| Crystal | System | Functional | Remark | Result |
|---|---|---|---|---|
| a-In–Ga–Zn–O with cation ratio In:Ga:Zn = 2:1:3 | O atom (neighbours Ga at 1.81 Å (which has 4 O), Zn at 2.01 Å (4 O), Zn at 2.09 Å (4 O), Zn at 2.13 Å (5 O)), undefected host, quenched structure no. 5, broadening width 1 eV, energies corrected to reproduce the experimental peak in ZnO | r2SCAN with half a core hole | not checked against measurements; a learned potential made the glass | peak cross-section of the O K-edge absorption (1st of 3 peaks) 0.84 Mb; peak cross-section of the O K-edge absorption (2nd of 3 peaks) 1.11 Mb; peak cross-section of the O K-edge absorption (3rd of 3 peaks) 1.13 Mb |
| clean Mo(110) surface | band of the in-plane vibration of H bonded to three Mo (the higher in wavenumber of 2 such; one mode per cell) at the reacting site before the step Et* + H* → C2H6 (earlier: C2H6 dissociates at a bond to H), supercell cross-section 1.1 nm² | rev-vdW-DF2 | such values missed their lab check in r2SCAN+rVV10 | harmonic wavenumber 847 cm-1 |